Simulation summary

According to HSE06 hybrid DFT, Re2AlGaSi2 (space group P21/m) (2 + 2 superlattice) (remark: doubtful) has a hole eff. mass (directional harmonic avg.) of 0.273 m0.
According to MGGAC, YLuH2ClI3 (space group P3m1) (2 + 2 superlattice) has an electron effective mass of 2.06 m0.